DFT results

RuNi2Ta (I4/mmm)
functional: r²SCAN
absorption of a small sphere in water (400 to 700 nm): 7.9 μm²/μm³
absorption of a small sphere in water (700 to 1350 nm): 3.1 μm²/μm³

RuCoSc6 (I4/mmm)
functional: r²SCAN
absorption of a small sphere in water (400 to 700 nm): 16 μm²/μm³
absorption of a small sphere in water (700 to 1350 nm): 7.1 μm²/μm³

Ga2Cu3Y (Cmmm)
functional: r²SCAN
absorption of a small sphere in water (400 to 700 nm): 19 μm²/μm³
absorption of a small sphere in water (700 to 1350 nm): 7.6 μm²/μm³

HfMnAl5 (P4/mmm)
functional: r²SCAN
absorption of a small sphere in water (400 to 700 nm): 14 μm²/μm³
absorption of a small sphere in water (700 to 1350 nm): 3.9 μm²/μm³